Computed values

At the rev-vdW-DF2 level, the band of the Hf-O stretch of O bonded to Hf and Si (mixed with the motion of the slab's own bonds; one mode per cell) at the reacting site after the step O-H* + Hf(NEtMe)4 → O-Hf(NEtMe)3* + HNEtMe on Si(100)-(2×1) with coadsorbed OH and H (one pair per dimer, all OH along one edge of the dimer row) (1.2 nm² cell) (remark: the product may have lower forms) shows a mean length of the stretching bonds of 1.970 Å. According to r2SCAN-D4/SMD//B3LYP-D4, the aqueous cleavage of the Si-P bond of SiH2(OH)-PH2 (a cluster model of phosphorus-doped silicon) by HF2⁻ (3 further explicit waters, etchant at 1 mol/L, associative path) (remark: this method missed its lab check; the change with temperature is unreliable; rough, as its top isn't a saddle) has a log10 of the Eyring rate per bond in s⁻¹ (80 °C, 1 mol/L of etchant) of 5.1. At the HISS + transition-state theory with r2SCAN prefactors level, the V_O-2H complex in a-InGaZnO with In:Ga:Zn = 10:1:1 (mean over sites) (remark: a learned potential made the glass; not checked against measurements; a larger cell would probably lower r2SCAN's barrier at most sites) shows a log10 of the lowest-barrier hop's rate per second (charge 0, from two H on metals to H2, at 100 °C) of -5.7, a log10 of the lowest-barrier hop's rate per second (charge 0, from two H on metals to H2, at 250 °C) of -0.2 and a log10 of the lowest-barrier hop's rate per second (charge 0, from two H on metals to H2, at 400 °C) of 2.9. At the HSE06 on r2SCAN geometries level, an O atom (bonded to 1 Ga and 3 Zn at 1.89 to 2.05 Å) in amorphous Ga-Zn mixed oxide with a molar Ga-to-Zn ratio of 1:1 (defect-free, quenched sample 1) (remark: such values missed their lab check; a learned potential made the glass) shows a quadrupole coupling C_Q of ¹⁷O of 2.56 MHz. At the r2SCAN-D4//ωB97X-D3(BJ) level, the gas-phase dissociative electron attachment e⁻ + GaCl2(OiPr) → GaCl(OiPr)⁻ + Cl (remark: not checked against measurements) shows a thermochemical threshold energy at 0 K of 1.57 eV. At the optB88-vdW//r2SCAN+rVV10 level, the reaction Ru(cymene)(chd·H)* + H2 → Ru(chd·H)(H2)* + cymene (with further changes of bonds) on methylated amorphous SiO2 (a model of SiOCH), with 2.8 Si-CH3 and 1.4 OH per nm², carrying the product of O-H* + Ru(cymene)(chd) → O-Ru(cymene)(chd·H)* (1.45 nm² cell) (remark: not checked against measurements; one patch of a glass that a learned potential made; other bonds change too; the slab may have a lower form) shows a reaction energy (from the separated reactants to the adsorbed products) of 0.41 eV, a reaction energy (from the separated reactants to the separated products) of 1.35 eV and a desorption energy of the gaseous product of 0.93 eV. According to PBE0-D3(BJ)//ωB97X-D3(BJ), HfI4 + SiH2Cl2 → HfClI3 + SiH2ClI (gas-phase ligand exchange) (remark: not checked against measurements) has a reaction enthalpy at 298 K of 0.5 kJ/mol. At the DD-RSH-CAM level, a manganese dopant on an aluminum site (Mn_Al) in AlSb in F-43m, cubic shows a distance from the Mn atom to its nearest neighbour, Sb (charge 0) of 2.73 Å, a displacement of the Mn atom from the lattice site (charge 0) of 0.05 Å, a distance from the Mn atom to its nearest neighbour, Sb (charge -1) of 2.73 Å and a displacement of the Mn atom from the lattice site (charge -1) of 0.05 Å. According to ωB97M-V//ωB97X-D3(BJ), the gas-phase dissociative ionization e⁻ + SiH2(OtBu) → SiH2 + OtBu⁺ (rearranged) + 2 e⁻ (remark: not checked against measurements) has a thermochemical threshold energy at 0 K of 9.46 eV. According to r2SCAN+rVV10, rutile TiO2 with 1 Dy for Ti and 1 F for O in 8 formula units (lowest arrangement found, stress-free, space group Cm) (remark: not checked against measurements; 4f levels left out) has a share of O in the valence band edge of 0.97 and a share of Ti in the conduction band edge of 0.95. At the rev-vdW-DF2 level, the reaction HfCl2* → HfCl* + Cl* on Hf/N-terminated HfN(100) (remark: this method missed its lab check) shows an activation barrier from the adsorbed reactant of 1.28 eV. At the DFT (PBEsol) level, Al randomly substituted for Ru in Ru in P63/mmc, hexagonal (3.1 per 100 lattice sites) shows a root-mean-square displacement of the atoms from their lattice sites of 0.02 Å and a largest principal strain against the perfect crystal at equal volume (in any cell, uncertain by up to 2 points) of 0.2 %.